Compound	Case	Method	Remark	Quadrupole coupling C_Q of ¹¹⁵In [MHz]	Field-gradient asymmetry η
amorphous InGaZnO₄ (a-InGaZnO₄)	In atom (neighbours O at 2.05, 2.09, 2.24 and 2.34 Å; H at 1.75 Å; nearest metal In at 3.17 Å; 1.75 Å from the defect) at an O vacancy holding two H (charge 0; as two H on metals; the missing O was bonded to 2 In and 1 Zn; nearest metals In at 2.0 Å, In at 2.4 Å, Zn at 3.2 Å, Ga at 3.3 Å and Ga at 3.6 Å)	HSE06 on r²SCAN geometries	such values missed their lab check, which had only other elements; a learned potential made the glass	-459	0.48